First-principles data

formula & space group & system & method & remark & formation energy [eV] \\
\hline
K₄CdBr₆ & R3̄c, #167 & neutral interstitial Cu atom, 44-site supercell, all Δμ = 0 relative to the elemental phases & LDA & doubtful: it includes the strain energy of another functional's geometry & 2.9 \\
In₇AlP₇As & Pm, #6 & neutral As antisite on the P site (site 2 of 7), 32-site supercell, all Δμ = 0 relative to the elemental phases & PBEsol & - & 0.1 \\
HgZnSe₂ & Pmn2₁, #31 & neutral Se interstitial, 32-site supercell, all Δμ = 0 relative to the elemental phases & r2SCAN+rVV10+SOC & doubtful: it includes the strain energy of another functional's geometry & 1.4 \\
HfZrPtTe₆ & P3m1, #156 & neutral Te vacancy defect (site 5 of 6), 36-site supercell, all Δμ = 0 relative to the elemental phases & r2SCAN+D3(BJ) & - & 1.9 \\